First-principles data

r2SCAN+rVV10 run on freestanding (011)-oriented ZrO₂ thin film 8 cation layers thick, cut from the ferroelectric orthorhombic Pca2_1 phase, c as the polar axis, biaxial strain of -3%, OH⁻/H⁺ adsorbed on the positive/negative polar surfaces, 1 each per 36 Å² (remark: not checked against measurements; it may have no barrier to the lower form; only metastable) finished: layer-averaged bond length for cation layer 7 (layer 1 at the positive polar face) = 2.150 Å, layer-averaged bond length for cation layer 8 (layer 1 at the positive polar face) = 2.115 Å
PBEsol run on Br-passivated Si(100)-2×1 surface made up of Br–Si–Si–Br dimers, band of the Si-Br stretch of Br bonded to Si (mixed with the motion of the slab's own bonds; 8 modes per cell), A_cell = 1.2 nm² (remark: less sure, as it couples to atoms that were held) finished: intensity-weighted centroid of the harmonic frequencies = 464 cm⁻¹
ωB97M-V//r2SCAN+rVV10 run on Br₂ on hydroxylated monoclinic HfO₂(1̄11) with 2.3 terminal and 2.3 bridging OH per nm², undissociated, 0.76 molecules/nm² (remark: not checked against measurements) finished: adsorption energy (negative if bound) = -0.71 eV
detailed balance with unit sticking on r2SCAN+rVV10//rev-vdW-DF2 run on N₂H₄ adsorbed on the Ru(0001) surface (remark: the same calculation in rev-vdW-DF2 missed its lab check on binding energies) finished: log₁₀ of the desorption rate coefficient in s⁻¹ at 200 °C = -2.5, log₁₀ of the desorption rate coefficient in s⁻¹ at 300 °C = 0.9, log₁₀ of the desorption rate coefficient in s⁻¹ at 400 °C = 3.2
r2SCAN+rVV10//rev-vdW-DF2 run on elementary step *Al(CH₃)₂ + *MoF₆ → *Al(CH₃)₂F + *MoF₅ on the Mo(111) surface (remark: this method puts whole depositions too far uphill) finished: ΔE of reaction with adsorbates at infinite separation = -3.11 eV
r2SCAN run on a-InGaZnO₄ obtained at a quenching rate of 270 K ps⁻¹, O atom (bonded to 3 In and 1 Ga; 2.92 Å from the defect) at an O vacancy holding one H (charge +1; as H on metal; the missing O was bonded to 2 In, 1 Ga and 1 Zn; nearest metals Ga at 1.8 Å, In at 2.2 Å, In at 2.3 Å, Zn at 2.4 Å and In at 3.6 Å) (remark: such values missed their lab check; a learned potential made the glass) finished: oxygen-17 quadrupolar coupling C_Q = 1.94 MHz, EFG asymmetry parameter η = 0.80
ωB97M-V/SMD//B3LYP-D4 run on aqueous cleavage of the Ge-O bond of GeH2(SiH3)-OH (a cluster model of SiGe) by OH⁻, 3 additional explicit water molecules, 1 M etchant, associative mechanism (remark: this method missed its lab check; the change with temperature is unreliable) finished: Gibbs free energy of activation ΔG‡ at 80 °C for the greatest climb from the reactants or any previously reached minimum = 49.6 kJ/mol, log10 of the Eyring rate constant per bond (s⁻¹) at 80 °C and 1 M etchant = 5.5
HSE06-D3//r2SCAN+rVV10 run on atomic N adsorbed on bare α-quartz SiO2(0001), closed by siloxane bridges, coverage 0.70 per nm², reacted: NO (with O from the surface, on Si) (remark: not checked against measurements; other products may be lower) finished: ΔE_ads, reactive, from the gas phase (exothermic < 0) = -0.45 eV
r2SCAN-D4/SMD//B3LYP-D4 run on the aqueous cleavage of the Si-N bond of Si(NH2)3-NHCH3 (a cluster model of SiCN) by water, 3 further explicit waters, in pure water, associative path (remark: this method missed its lab check; the change with temperature is unreliable; ωB97M-V's Si-N barriers are far below those from measured etch rates) finished: log10 k (Eyring, per bond, k in s⁻¹, 80 °C, pure water) = 3.7, log10 k (Eyring, per bond, k in s⁻¹, 160 °C, pure water) = 3.9
r2SCAN+rVV10 run on amorphous Al₂O₃ with 7.2 OH/nm², reaction CH3O3S* + H2 → MeSO3H + H* at a full inhibitor layer of methanesulfonic acid (bound by MeSO3H + OH* → CH3SO3* + H2O; 3.6 per nm²), slab cell with a surface area of 1.11 nm² (remark: one patch of a glass that a learned potential made; the reference surface relaxed to a lower form; the slab has a lower form) finished: net Bader charge of the reacting Al atom at the TS = 2.56 e
PBEsol on rescaled r2SCAN geometries run on cubic copper (Cu) (space group Fm3̄m, cubic), F-N pair (F on Cu's site and interstitial N), 108-atom host supercell (remark: not checked against measurements) finished: binding energy (most stable structure identified, positive for attraction and negative for repulsion) = 0.281 eV
HSE06 run on zincblende aluminium arsenide, Znᵢ, net charge +2 e finished: shortest Zn–As distance around Zn (×4) = 2.50 Å, radial force constant k_r between Zn and each of its 4 nearest As neighbours = 3.6 eV/Å², shortest Zn–Al distance around Zn (×6) = 2.94 Å, radial force constant k_r between Zn and each of its 6 nearest Al neighbours = 1.6 eV/Å²
PBEsol run on a 3-atom Au cluster on Ag(111), lowest form found, unreacted with the surface (remark: the same calculation in r2SCAN+rVV10 missed its lab check) finished: binding energy per atom relative to isolated adatoms (positive = bound) = 0.19 eV, energy required to detach a single atom from the cluster onto the bare surface as an isolated adatom = 0.39 eV, energy per metal atom referenced to the bulk phase of the metal = 0.56 eV, binding energy per atom relative to free atoms (positive = bound) = 3.17 eV
HSE06 run on zincblende gallium monophosphide, V_P-V_Ga complex, charge -3, spin 1/2, about Cs symmetry, nucleus: Ga with 4 P at 2.35 to 2.37 Å, 3.95 Å from the atom with the most spin, mean of 2 alike (remark: the isotropic part lacks core polarization) finished: ⁶⁹Ga isotropic hyperfine coupling = 146 MHz, dipolar hyperfine coupling T(⁶⁹Ga) (A∥ = A_iso + 2T) = 5.55 MHz
PBEsol run on one Mo atom adsorbed on two Ru monolayers grown pseudomorphically on Rh(111) (remark: the added element's arrangement is assumed) finished: closest Ru separation at the energetically most favourable adsorption site = 2.34 Å, height h at the preferred adsorption site, above the top atom of the clean surface = 1.71 Å, Bader charge in the most favourable adsorption site = 0.46 e, absolute Hirshfeld spin moment of the adatom at its most stable site = 0.00 μB, ΔE(hcp − fcc) = -0.569 eV
r2SCAN+rVV10 run on single Cs adatom on a free-standing pristine 1H-WS₂ monolayer (remark: not checked against measurements) finished: trans-sheet penetration energy barrier measured from the as-landed position = 15.33 eV, energy barrier for passing through the monolayer from its lowest-energy site = 15.35 eV